First-principles data

rhombohedral In2 S1 Sc2 (R-3m), uniaxially strained by -0.5% along [11-20]
functional: HSE06 hybrid DFT
volume: 22.4 Å³ per atom

orthorhombic As2 Ba1 Mn1 Ni1 (F222)
functional: SevenNet-l3i5 (machine-learned potential)
volume: 21.1 Å³ per atom